Calculations on the reaction AlMe2(OiPr) → AlMe(OiPr)* + Me* (dissociative adsorption) on bare amorphous InGaZnO4 (1.16 nm² cell) with r2SCAN+rVV10 (remark: one patch of a glass that a learned potential made) yield a saddle-point distance R(Al···O) of the bond formed in the reaction of 1.71 Å, a saddle-point distance R(C···Zn) of the bond formed in the reaction of 2.11 Å, a TS bond length of the scissile Al-C bond of 2.19 Å and a lower bound for the imaginary frequency ν‡ at the saddle point of 395 cm^-1.
With r2SCAN+rVV10, we obtain for the reaction O-AlMe2* + tBuOH → O-AlMe(OtBu)* + CH4 (co-reactant's ligand exchange; following O-H* + AlMe3 → O-AlMe2* + CH4; the grafted Al is bonded to one O and one OH of the surface) on α-cristobalite SiO<sub>2</sub>(101) with a single-silanol density of 4.9 nm⁻² (1.63 nm² cell) a saddle-point distance R(Al···O) of the bond formed in the reaction of 1.88 Å, a saddle-point distance R(H···O) of the bond formed in the reaction of 1.39 Å, a saddle-point distance R(H···C) of the bond formed in the reaction of 1.39 Å, a transition-state O-H bond length, shorter of the two bonds broken of 1.08 Å, an interatomic O-H distance at the TS for the longer of two bonds that break of 1.26 Å and a TS bond length of the scissile Al-C bond of 2.05 Å.